Compound, Symmetry, Theory, K0 [GPa]
N2ScTi, "Pmmn, No. 59", PET-MAD-S 1.6 (machine-learned potential), 238